Simulation summary

Formula, Space group, Case, Method, Remark, Overall reaction energy per atom removed [eV]
"fluorinated wurtzite ZnO(10-10), with 11.9 F per nm²", -, "reaction Zn* + 2 F* + 2 CO(g) → Zn vacancy + ZnF2(CO)2(g) at a top Zn atom (originally bonded to 4 F and 1 O), 1.34 nm² cell", rev-vdW-DF2//r2SCAN+rVV10, "not checked against measurements; the surface is metastable, as it has a lower form", 1.83
NiCl₂ in its bulk form, R-3m, etch reaction NiCl2(s) + 2 N2H4(g) → NiCl2(N2H4)2(g), r2SCAN+rVV10, another spin state is close in energy, -0.29
(1̄11) surface of β-ZrF₄, -, "reaction Zr* + 4 F* + 2 PMe3(g) → Zr vacancy + ZrF4(PMe3)2(g) at a top Zr atom (originally bonded to 6 F), A = 1.80 nm² per surface cell", HSE06-D3(BJ)//r2SCAN+rVV10, not checked against measurements, 0.79
HfF₄(100) with one added HfF₄ unit, -, "reaction Hf* + 4 F* + SiCl4(g) → HfF3Cl(g) + SiFCl3(g) at the added Hf atom (originally bonded to 6 F), A = 1.52 nm² per surface cell", ωB97M-V//r2SCAN+rVV10, r2SCAN+rVV10 missed its lab check on which materials etch, 1.82